Computed values

RPBE//rev-vdW-DF2 predicts that the SiH3CH3* → CH3* + SiH3* reaction on silicon-terminated MnP-type RhSi(011) (axes b < a < c) has an ETS relative to the gas-phase reactant of 2.12 eV.